Simulation summary

| formula | space group | case | functional | plasma energy in r2SCAN, with any correction for spin-orbit coupling [eV] |
|---|---|---|---|---|
| Pt₇Se₈ | P3̄m1 | spin-orbit: if heavy | the bands' velocities (r2SCAN, with PBEsol's spin-orbit correction) | 3.69 |
| Zr₂AsTe | P6₃/mmc | spin-orbit: if heavy | the bands' velocities (r2SCAN, with PBEsol's spin-orbit correction) | 3.83 |
| Hf3BeB5 | P-62m | spin-orbit: if heavy | the bands' velocities (r2SCAN, with PBEsol's spin-orbit correction) | 5.06 |
| Pt5Zn4Ga | Pmmm | spin-orbit: if heavy | the bands' velocities (r2SCAN, with PBEsol's spin-orbit correction) | 6.68 |
| LaTh₃C₂N₂ | R3̄m | spin-orbit: if heavy | the bands' velocities (r2SCAN, with PBEsol's spin-orbit correction) | 3.64 |
| In₃Te | R3̄m | spin-orbit: if heavy | the bands' velocities (r2SCAN, with PBEsol's spin-orbit correction) | 5.95 |
| Ta5W4B2 | Cmmm | - | the bands' velocities (r2SCAN, with PBEsol's spin-orbit correction) | 5.00 |
| Th3As2Se | Immm | spin-orbit: if heavy | the bands' velocities (r2SCAN, with PBEsol's spin-orbit correction) | 5.28 |